Formula; Symmetry; Method; Result
Sc5Ir6Ga; Immm; r²SCAN; "real part ε1 of the complex permittivity for 633 nm light -5.7; imaginary permittivity ε″ at 633 nm 16"
WHBr6; P-1; r²SCAN+U+rVV10; "average atomic basin volume of tungsten from Bader analysis 13.3 Å^3; average atomic basin volume of hydrogen from Bader analysis 3.5 Å^3; average atomic basin volume of bromine from Bader analysis 33.5 Å^3"